compound; case; theory; remark; BDE(0 K) [eV]
reaction GaBrI(g) → GaBr(g) + I(g); -; r²SCAN-D4//ωB97X-D3(BJ); not checked against measurements; 1.18
the gas-phase dissociation Ta(SH)2 → Ta(SH) + SH; -; B2GP-PLYP-D3(BJ)//ωB97X-D3(BJ); "not checked against measurements; a ground state's spin is unsure; spin-contaminated"; 4.05
the gas-phase dissociation CH2FO → HCOF + H; parent molecule: fluoromethoxy radical; CCSD(T)//ωB97X-D3(BJ); not checked against measurements; 0.36
gas-phase dissociation Ru(EtCp)Me(CO) → Ru(EtCp)(CO) + CH3; -; r²SCAN-D4//ωB97X-D3(BJ); not checked against measurements; 2.39
gas-phase dissociation WCl5(OiPr) → WCl4(OiPr) + Cl; -; PBE0-D3(BJ)//ωB97X-D3(BJ); not checked against measurements; 2.36
bond scission in a free Mn(CO)2 molecule to form Mn(CO) and CO; -; PBE0-D3(BJ)//ωB97X-D3(BJ); "not checked against measurements; a ligand is only loosely held, with no true bond"; 1.09
bond scission in a free BH2(PH3) molecule to form BH2 and PH3; -; B2GP-PLYP-D3(BJ)//ωB97X-D3(BJ); not checked against measurements; 1.47
gas-phase dissociation AlCl3(SMe2) → AlCl2(SMe2) + Cl; -; r²SCAN-D4//ωB97X-D3(BJ); not checked against measurements; 5.15
gas-phase dissociation Ru(MeCp) → Ru + MeCp; -; ωB97M-V//ωB97X-D3(BJ); "not checked against measurements; an atom's spin-orbit lowering may be too small"; 3.25
reaction TiCl(NH2)(g) → Ti(NH2)(g) + Cl(g); -; r²SCAN-D4//ωB97X-D3(BJ); not checked against measurements; 5.09
gas-phase dissociation Ru(CO)4(NMe3) → Ru(CO)3(NMe3) + CO; -; r²SCAN-D4//ωB97X-D3(BJ); not checked against measurements; 1.34
the gas-phase dissociation AlH2(SH) → AlH(SH) + H; -; B2GP-PLYP-D3(BJ)//ωB97X-D3(BJ); not checked against measurements; 3.47